Calculated properties

Calculations on Fe11Ga13O32 in P-1 with HSE yield a calculated E_g (direct) of 1.08 eV.
With r2SCAN+rVV10, we obtain for RbNaSiS3 in P-1 a formation enthalpy of -1.25 eV/atom.
Calculations on CsAgNiF5 in Imma with r2SCAN+U yield an average Bader volume of Cs of 35.4 Å³, an average Bader volume of Ag of 17.6 Å³, an average Bader volume of Ni of 8.6 Å³ and an average Bader volume of F of 14.5 Å³.
With r²SCAN, we obtain for FeRuRh6 in P4/mmm a d_NN(Rh–Rh) of 2.67 Å, a NN Ru–Rh separation of 2.67 Å and a NN Fe–Rh separation of 2.68 Å.
With r²SCAN, we obtain for PtAuZn2 in Pmm2 a L* (CIELAB colour) of 83, a CIE a* of 3, a CIE 1976 b* coordinate of 4 and a C*_ab of 5.
With r²SCAN, we obtain for La6Rh20P13 in P-3 a formation enthalpy of -1.13 eV/atom.
Calculations on LaRh6Ge3As in P-6m2 with r²SCAN yield a Ge 4s PDOS per atom integrated over occupied states of 1.3, a centroid of the occupied Ge 4s PDOS (E_F = 0) of -9.38 eV, a Ge 4p PDOS per atom integrated over occupied states of 2.7, a centroid of the occupied Ge 4p PDOS (E_F = 0) of -3.99 eV, an As 4s PDOS per atom integrated over occupied states of 1.5 and a centroid of the occupied As 4s PDOS (E_F = 0) of -12.79 eV.
With r²SCAN, we obtain for ordered Ga0.125Al0.875N in Cm an average Bader volume of Ga of 8.9 Å³, an average Bader volume of Al of 3.8 Å³ and an average Bader volume of N of 16.6 Å³.
With r²SCAN, we obtain for the 193Ir nuclear gamma resonance (NGR) spectrum of Hf3MnIr2 in P4/mmm a chemical isomer shift of Ir relative to iridium metal of 1.42 mm/s.
With r²SCAN, we obtain for YbFe4Ge2 in P4_2/mnm an average Bader volume of Yb of 15.6 Å³, an average Bader volume of Fe of 13.2 Å³ and an average Bader volume of Ge of 18.9 Å³.
Calculations on Cs2TiGe3O9 in P63/m with r²SCAN yield a Ti quadrupolar coupling constant C_Q (absolute value) of 8.10 MHz, a highest-frequency Ti NQR line of 1.74 MHz, an EFG V_zz (Ge) of 9.00 ×10²¹ V/m², an EFG asymmetry parameter η at the Ge site of 0.89, a Ge quadrupolar coupling constant C_Q (absolute value) of 42.7 MHz and a highest-frequency Ge NQR line of 6.64 MHz.
With r²SCAN, we obtain for Y6Pt5Au in Cmmm a NN Y–Pt separation of 3.00 Å and a NN Y–Au separation of 3.05 Å.